Calculated properties

diffusion of the pair of substitutional S and a vacancy on Ru sites along the Σ5 (210)[001] symmetric tilt grain boundary in CsCl-type RuAl; DFT-PBEsol (remark: not checked against measurements; the defect's lowest form includes an antisite, and might come apart); segregation energy relative to the same defect in bulk RuAl (negative = favourable): -1.97 eV
reaction Ni(CH2CHCH2)(Cp)* → Ni(CH2CCH2)(Cp)* + H* on Ni-terminated δ-Ni2Si(100) (axes b < a < c) precovered with 7.6 H per nm², 1.05 nm² cell; optB88-vdW//rev-vdW-DF2 (remark: the same calculation in rev-vdW-DF2 missed its lab check on clean surfaces' barriers; the surface itself rearranges; the layer rearranges into a higher form than its reference, and a lower one may exist; only an estimate, as no saddle converged); energy of the activated complex relative to the reactant in the gas phase: -0.79 eV